Calculated properties

| Compound | Theory | Remark | Electron Schottky barrier [eV] | Hole Schottky barrier [eV] |
|---|---|---|---|---|
| CoSi(111) on a CaO₂H₂(0001) substrate | r2SCAN+rVV10 with HSE06 band edges | this method failed a lab check: a barrier's change between two metals on one substrate | 0.98 | 5.16 |
| K(100) on a RuP₂(101) substrate | r2SCAN+rVV10 with HSE06 band edges | this method failed a lab check: a barrier's change between two metals on one substrate | 0.70 | 0.34 |
| TbTe(100) on a LiTa₃O₈(010) substrate | r2SCAN+rVV10 with HSE06 band edges | this method failed a lab check: a barrier's change between two metals on one substrate; 4f levels left out | 0.29 | 4.62 |
| TiOs on β-Ga2O3(010) | r2SCAN with HSE06 band edges | this method failed its lab check | 0.02 | 4.17 |